Simulation summary

According to r²SCAN+rVV10 with HSE06 band edges, Ni(001) in contact with SiC(10−10) (4H structure) has an electron barrier of 1.74 eV. Measurements on Ni on SiC (6H) find a Schottky barrier for electrons of 1.5 eV ((0001) face, n-type, Si-face, as-deposited contact).
At the r²SCAN with HSE06 band edges level, the interface between VSi2 and Si(100), with interfacial Pt (remark: this method failed its lab check) shows an electron barrier of 0.70 eV and a hole barrier of 0.42 eV.
At the r²SCAN+rVV10 with HSE06 band edges level, a cubic LaSn3(110)/orthorhombic P2O5(100) Schottky contact (remark: this method failed a lab check: a barrier's change between two metals on one substrate) shows an electron barrier of 0.56 eV and a hole barrier of 7.05 eV.
At the r²SCAN with HSE06 band edges level, K on Si(110) shows an electron barrier of 0.69 eV and a hole barrier of 0.43 eV. In experiments on K on Si, the Schottky barrier for electrons is 0.73 eV ((111) face, 80 K, n-type Si, polycrystalline metal, UHV cleaved, C-V).
According to r²SCAN+rVV10 with HSE06 band edges, Pd(111) in contact with BeO(10−10) (wurtzite type) has an electron barrier of 5.85 eV.
According to r²SCAN with HSE06 band edges, the interface between Zr5Si3 and Si(100), with interfacial Ge (remark: this method failed its lab check) has an electron barrier of 0.30 eV and a hole barrier of 0.82 eV.
According to r²SCAN+rVV10 with HSE06 band edges, NiAl(110) on ScN(001) (rock salt structure) has an electron barrier of -0.15 eV.
According to r²SCAN+rVV10 with HSE06 band edges, Cmcm NiB(010) on P212121 As2O5(100) (remark: this method failed a lab check: a barrier's change between two metals on one substrate) has an electron barrier of 0.41 eV and a hole barrier of 3.38 eV.
According to r²SCAN with HSE06 band edges, the interface between VPt3 and AlP(001) (remark: this method failed its lab check) has an electron barrier of 0.84 eV and a hole barrier of 1.41 eV.
According to r²SCAN with hybrid band edges, GaN with a Ti0.6Zn0.4O1.37N0.15 overlayer (remark: a learned potential made the glass; this method failed a lab check: barrier for electrons) has an electron barrier of 0.784 eV.
According to r²SCAN+rVV10 with HSE06 band edges, a hexagonal V2AlC(0001)/cubic Ar(100) Schottky contact (remark: this method failed a lab check: a barrier's change between two metals on one substrate) has an electron barrier of 3.57 eV and a hole barrier of 6.84 eV.
According to r²SCAN+rVV10 with HSE06 band edges, TiSe2/1L MoSe2 (remark: this method failed a lab check: a barrier's change between two contacts, against spectra) has an electron barrier of 1.529 eV and a hole barrier of 0.276 eV.
At the r²SCAN with HSE06 band edges level, the interface between Sn and AlN(10-10) (remark: this method failed its lab check) shows an electron barrier of 2.48 eV and a hole barrier of 3.13 eV.
According to r²SCAN+rVV10 with HSE06 band edges, an A15 Nb3Te(100)/tetragonal Ba2HfS4(001) Schottky contact (remark: this method failed a lab check: a barrier's change between two metals on one substrate) has an electron barrier of -0.96 eV and a hole barrier of 2.59 eV.
At the r²SCAN+rVV10 with HSE06 band edges level, a hexagonal NbAu2(11-20)/tetragonal Cu2CdSiTe4(001) Schottky contact (remark: this method failed a lab check: a barrier's change between two metals on one substrate) shows an electron barrier of 0.64 eV and a hole barrier of 0.50 eV.
At the r²SCAN with HSE06 band edges level, the interface between Ti2AlN and GaSb(110) (remark: this method failed a lab check: a barrier's change between two contacts on one III–V crystal; this method failed a lab check: a barrier's change between two nitrides or other such compounds on Si or Ge) shows an electron barrier of 0.35 eV and a hole barrier of 0.18 eV.